[MACE-MPA-0 (machine-learned potential)] CuZnRhO4 (Imma), neutral Zn vacancy, 28-atom cell, from the pure elements: defect formation energy = 3.38 eV